DFT results

YNiIrGe2 [P4/nmm]
functional: r2SCAN meta-GGA
interband ε2 (3 eV): 13
interband ε2 (5 eV): 9.7

orthorhombic NdCoAl4 [#51]
functional: r2SCAN meta-GGA
interband ε2 (3 eV): 19
interband ε2 (5 eV): 9.1

tetragonal In4Sn4Bi [#139]
functional: r2SCAN meta-GGA
interband ε2 (3 eV): 7.7
interband ε2 (5 eV): 1.5

rhombohedral Nb2VMo2 [#166]
functional: r2SCAN meta-GGA
interband ε2 (3 eV): 18
interband ε2 (5 eV): 18

tetragonal IrPd4In5 [#123]
functional: r2SCAN meta-GGA
interband ε2 (0.5 eV): 51
interband ε2 (0.75 eV): 22
interband ε2 (1 eV): 15
interband ε2 (1.25 eV): 7.9
interband ε2 (1.5 eV): 6.2
interband ε2 (2 eV): 8.3

hexagonal YZrIr [#189]
functional: r2SCAN meta-GGA
interband ε2 (3 eV): 14
interband ε2 (5 eV): 9.4

tetragonal Ca2IrGa7 [#115]
functional: r2SCAN meta-GGA
interband ε2 (3 eV): 14
interband ε2 (5 eV): 7.3

La6Pd13Zn4 [Im-3m]
functional: r2SCAN meta-GGA
interband ε2 (3 eV): 13
interband ε2 (5 eV): 7.8

tetragonal La2Pd4Pt2Si [#139]
functional: r2SCAN meta-GGA
interband ε2 (3 eV): 14
interband ε2 (5 eV): 7.3

Ti2TaB [Cmcm]
functional: r2SCAN meta-GGA
interband ε2 (0.5 eV): 44
interband ε2 (0.75 eV): 40
interband ε2 (1 eV): 40
interband ε2 (1.25 eV): 35
interband ε2 (1.5 eV): 29
interband ε2 (2 eV): 27

hexagonal Ti3C2P [#194]
functional: r2SCAN meta-GGA
interband ε2 (0.5 eV): 16
interband ε2 (0.75 eV): 13
interband ε2 (1 eV): 19
interband ε2 (1.25 eV): 22
interband ε2 (1.5 eV): 24
interband ε2 (2 eV): 27

monoclinic Y3Pd4Ga2 [#12]
functional: r2SCAN meta-GGA
interband ε2 (3 eV): 9.2
interband ε2 (5 eV): 6.2

tetragonal Ba4Ag2N [#139]
functional: r2SCAN meta-GGA
interband ε2 (0.5 eV): 40
interband ε2 (0.75 eV): 25
interband ε2 (1 eV): 14
interband ε2 (1.25 eV): 5.8
interband ε2 (1.5 eV): 3.4
interband ε2 (2 eV): 7.4

tetragonal CaY2Cu3 [#123]
functional: r2SCAN meta-GGA
interband ε2 (0.5 eV): 54
interband ε2 (0.75 eV): 43
interband ε2 (1 eV): 25
interband ε2 (1.25 eV): 11
interband ε2 (1.5 eV): 7.3
interband ε2 (2 eV): 5.3

tetragonal ordered Zr0.2Ti0.8 [#87]
functional: r2SCAN meta-GGA
interband ε2 (0.5 eV): 103
interband ε2 (0.75 eV): 47
interband ε2 (1 eV): 39
interband ε2 (1.25 eV): 34
interband ε2 (1.5 eV): 26
interband ε2 (2 eV): 19

monoclinic Ca3Ni4Al2 [#12]
functional: r2SCAN meta-GGA
interband ε2 (0.5 eV): 71
interband ε2 (0.75 eV): 37
interband ε2 (1 eV): 19
interband ε2 (1.25 eV): 15
interband ε2 (1.5 eV): 16
interband ε2 (2 eV): 13

orthorhombic NiRuZnGa [#47]
functional: r2SCAN meta-GGA
interband ε2 (3 eV): 11
interband ε2 (5 eV): 6.6

rhombohedral BaScSe2 [#166]
functional: r²SCAN+rVV10
interband ε2 (3 eV): 1.7
interband ε2 (5 eV): 7.2

SrRu2Si2 [I4/mmm]
functional: r2SCAN meta-GGA
interband ε2 (3 eV): 9.9
interband ε2 (5 eV): 8.0

tetragonal SrPdAlSi2 [#119]
functional: r2SCAN meta-GGA
interband ε2 (0.5 eV): 6.6
interband ε2 (0.75 eV): 13
interband ε2 (1 eV): 14
interband ε2 (1.25 eV): 14
interband ε2 (1.5 eV): 13
interband ε2 (2 eV): 15

hexagonal Sc2CrRu3 [#194]
functional: r2SCAN meta-GGA
interband ε2 (3 eV): 19
interband ε2 (5 eV): 9.1

SrAgGa3 [Cmcm]
functional: r2SCAN meta-GGA
interband ε2 (3 eV): 13
interband ε2 (5 eV): 4.9

YMg4Au5 [P4/mmm]
functional: r2SCAN meta-GGA
interband ε2 (3 eV): 4.7
interband ε2 (5 eV): 4.1

orthorhombic Sr6In5Ga [#65]
functional: r2SCAN meta-GGA
interband ε2 (0.5 eV): 20
interband ε2 (0.75 eV): 14
interband ε2 (1 eV): 13
interband ε2 (1.25 eV): 19
interband ε2 (1.5 eV): 17
interband ε2 (2 eV): 8.3

monoclinic Sb3Te2S2 [#12]
functional: r²SCAN+rVV10
interband ε2 (3 eV): 18
interband ε2 (5 eV): 4.3

cubic plutonium hexaboride (PuB6) [#221]
functional: r2SCAN meta-GGA
interband ε2 (0.5 eV): 17
interband ε2 (0.75 eV): 15
interband ε2 (1 eV): 26
interband ε2 (1.25 eV): 18
interband ε2 (1.5 eV): 20
interband ε2 (2 eV): 8.9

monoclinic HfMoSb4 [#8]
functional: r2SCAN meta-GGA
interband ε2 (0.5 eV): 27
interband ε2 (0.75 eV): 20
interband ε2 (1 eV): 18
interband ε2 (1.25 eV): 20
interband ε2 (1.5 eV): 22
interband ε2 (2 eV): 25

hexagonal Pd6ZnSb2 [#189]
functional: r2SCAN meta-GGA
interband ε2 (0.5 eV): 70
interband ε2 (0.75 eV): 30
interband ε2 (1 eV): 29
interband ε2 (1.25 eV): 22
interband ε2 (1.5 eV): 22
interband ε2 (2 eV): 21

tetragonal BaNiAuP [#129]
functional: r2SCAN meta-GGA
interband ε2 (3 eV): 5.7
interband ε2 (5 eV): 6.1

monoclinic CaY2Zr3N6 [#12]
functional: r2SCAN meta-GGA
interband ε2 (3 eV): 2.9
interband ε2 (5 eV): 3.3

orthorhombic Fe5Co3 [#47]
functional: r2SCAN meta-GGA
interband ε2 (3 eV): 19
interband ε2 (5 eV): 5.1

monoclinic TaPd2Au2 [#12]
functional: r2SCAN meta-GGA
interband ε2 (3 eV): 22
interband ε2 (5 eV): 8.0